At the HSE06 level, tetragonal TiTa2W5 (space group I4/mmm) shows a density of states within about 0.4 eV of the Fermi level of 0.728 states/eV per atom. At the HISS level, tetragonal MgAg2TiS4 (space group I-4) shows a theoretical widest gap near the Fermi level of 2.905 eV and a theoretical gap between filled and empty levels of 2.905 eV.